Computed values

crystal & symmetry & case & method & remark & result \\
\hline
Pb$_{2}$CdSnTe$_{4}$ & R3m & -0.5% uniaxial strain along [0001] & HSE06 & - & average volume per atom 32.1 Å^3/atom \\
YRhH$_{6}$ & R$\bar{3}$m & - & PBE0 & - & calculated E$_{g}$ 2.59 eV \\
Zn8SeTe7 & Pmm2 & +2.4% shear strain between [100] and [001] & PBEsol & doubtful & extinction coefficient k at 589 nm 0.254; extinction coefficient k at 193 nm 2.503 \\
C22H18B2 & P21/c & at 8 GPa & non-SCC DFTB+LJ (tight binding) & doubtful & electron band mass 4.35 m0 \\